DFT results

| Formula | Space group | Theory | Remark | Energy of formation [eV/atom] |
|---|---|---|---|---|
| hexagonal lanthanum scandium iron oxide (La₂ScFeO₆) | P-6m2 | PBE | not the ground state | -2.9 |